Calculated properties

1. SiCl2 adsorbed on bare Mo(110), coverage 0.89 per nm², intact: vdW-DF2 (remark: at best metastable, as a reacted form is lower in r2SCAN+rVV10) shortest bond from adsorbate Si to surface Mo 2.48 Å